First-principles data

Formula & Space group & System & Method & Remark & Energy of substitution [eV] \\
\hline
Sn6AuCo & R-3, rhombohedral & Al substituting for Co (Al_{Co}), 1 in every 4 substituted & r2SCAN & doubtful & 0.35 \\
D019 Ir3Mo & - & In substituting for Mo (In_{Mo}), 1 in every 6 substituted & TPSS & doubtful: it includes the strain energy of another functional's geometry & 1.09 \\
Ga4Pd3PtBa2 & C222, orthorhombic & Cd substituting for Pd (Cd_{Pd}) (5-fold site), 1 in every 9 substituted & PET-OMat-S (machine-learned potential) & - & 1.01 \\
Ca3Pt2In3 & P31m & Ir substituting for Pt, 1 in 6 & r2SCAN & - & 1.33 \\
GaInScN3 & C2/m, monoclinic & Al substituting for Ga (Al_{Ga}) (site 1 of 2), 1 in every 4 substituted & LDA & doubtful: it includes the strain energy of another functional's geometry & -2.15 \\
Cu2CdSiSe4 & Pmn21 & B substituting for Si, 1 in 4 & PET-OMAD-S (machine-learned potential) & - & 0.97 \\
AuLa2LiO2Te2 & P-4m2, tetragonal & N substituting for O (N_{O}) (site 2 of 2), 1 in every 8 substituted & r2SCAN & - & 4.53 \\
Ni4AlGe & Pmc21 & In substituting for Al, 1 in 4 & PBEsol & - & 1.61 \\
Cs2ZrBr5I & I4mm & Rb substituting for Cs, 1 in 8 & HSE06 & doubtful: it includes the strain energy of another functional's geometry & 0.24 \\
AlInN2 & R3m, rhombohedral & As substituting for N (As_{N}) (next to 1 Al and 3 In), 1 in every 16 substituted & SG4 & - & 3.74 \\
Pt3VS2Se6 & - & P substituting for S (P_{S}) (next to 3 Pt) in a sheet, 1 in every 6 substituted & r2SCAN & - & 0.96 \\
AgRuSc4 & P4/mmm, tetragonal & Os substituting for Ru (Os_{Ru}), 1 in every 4 substituted & HSE06 & - & 0.38 \\
AlIn3Sc2N6 & Pmm2, orthorhombic & O substituting for N (O_{N}) (site 4 of 6), 1 in every 12 substituted & PBEsol & - & -2.04 \\
Na3Sn2F6Cl & R-3c & Bi substituting for Sn, 1 in 4 & TM & doubtful: it includes the strain energy of another functional's geometry & 1.54 \\
InNa5O4 & Pmmn, orthorhombic & S substituting for O (S_{O}) (site 1 of 2), 1 in every 16 substituted & r2SCAN & doubtful & 1.25 \\
Ga2In9Mg & P4/mmm, tetragonal & Tl substituting for Ga (Tl_{Ga}), 1 in every 4 substituted & r2SCAN & - & -0.08 \\
TiRh3 & Pm-3m & Ca substituting for Rh, 1 in 24 & r2SCAN+SOC & doubtful: it includes the strain energy of another functional's geometry & 2.22 \\
Cd3ZnS4 & R3m & Hg substituting for Zn, 1 in 4 & LDA & doubtful: it includes the strain energy of another functional's geometry & 1.00 \\
A15 AuTi3 & - & Pt substituting for Ti (Pt_{Ti}), 1 in every 24 substituted & vdW-DF & doubtful: it includes the strain energy of another functional's geometry & -1.15 \\
V2Mg3O8 & Cmce, orthorhombic & P substituting for O (P_{O}) (site 1 of 3), 1 in every 16 substituted & PBEsol & - & 7.05 \\
Ca4PdO6 & R-3c & S substituting for O, 1 in 24 & MACE-MPA-0+D3(BJ) (machine-learned potential) & - & 2.47 \\
Nb4GeC2Sb & P-6m2, hexagonal & Al substituting for Ge (Al_{Ge}), 1 in every 4 substituted & HSE06 & - & 0.39 \\
thortveitite-type In2Si2O7 & - & Pb substituting for In (Pb_{In}), 1 in every 6 substituted & PBEsol & - & 2.23 \\
TaW4Mo3 & Pmmm & Re substituting for Mo (site 1 of 2), 1 in 12 & r2SCAN+rVV10 & - & -0.10 \\